Simulation summary

According to GW (G0W0@r2SCAN), Cu2HgSiSeS3 [Cm] has a theoretical bandgap energy of 0.9 eV.
At the HSEsol level, B1 Ga1 P2 [P-4m2] shows a theoretical bandgap energy of 1.1 eV.
At the DFT (PBEsol) level, Ga1 In3 N7 Sc3 [R3m] (+1% equibiaxial strain in (0001), other strain components zero) shows a theoretical bandgap energy of 0.6 eV.
According to rSCAN, NbCoSi [F-43m] (+4.5% uniaxial strain along [111], other dimensions held) has a theoretical bandgap energy of 1.0 eV.
According to DFT (r2SCAN), Al1 Ni2 Ti1 [Fm-3m] has a theoretical bandgap energy of 0.0 eV. Measurements on it find a band gap of 0 eV (Heusler, a metal, no gap).
According to hybrid DFT (HSE06), C3 Pb1 Si3 Sn1 [Pm] has a theoretical bandgap energy of 0.0 eV.
According to vdW-DF-cx, Al1 Ga1 In1 N3 [Cm] has a theoretical bandgap energy of 1.4 eV.
At the r2SCAN+rVV10 level, Cl6 In2 Pb1 [R3] (lattice fixed to that of In<sub>2</sub>PbBr<sub>6</sub>) shows a theoretical bandgap energy of 3.2 eV.